Simulation summary

DFT-PBEsol run on PtCaBN (space group P4/nmm) (remark: without LO-TO splitting) finished: highest zone-center phonon = 1289 cm⁻¹
DFT-PBEsol run on niobium vanadium silicide NbV2Si6 (space group C222) (remark: without LO-TO splitting) finished: highest zone-center phonon = 434 cm⁻¹
MACE-MPA-0 (machine-learned potential) run on zirconium tungsten titanium nitride ZrWTiN2 (space group Cc) (remark: without LO-TO splitting) finished: highest zone-center phonon = 484 cm⁻¹
DFT-PBEsol run on BaTaN2 (space group R-3m) (remark: without LO-TO splitting) finished: highest zone-center phonon = 564 cm⁻¹
PET-OMAD-S (machine-learned potential) run on yttrium tin carbide Y3SnC (space group Pm-3m) (remark: without LO-TO splitting) finished: highest zone-center phonon = 401 cm⁻¹
HSE12s run on potassium copper selenide KCuSe (space group Cmcm) (remark: without LO-TO splitting) finished: highest zone-center phonon = 303 cm⁻¹
DFT-PBEsol run on strontium calcium tungsten oxide SrCaW2O8 (space group I-4) (remark: without LO-TO splitting) finished: highest zone-center phonon = 913 cm⁻¹
DFT (LDA) run on Pb2Cs2I2Cl3Br (space group Amm2), strained +1.8% in shear between [100] and [001] (remark: without LO-TO splitting) finished: highest zone-center phonon = 226 cm⁻¹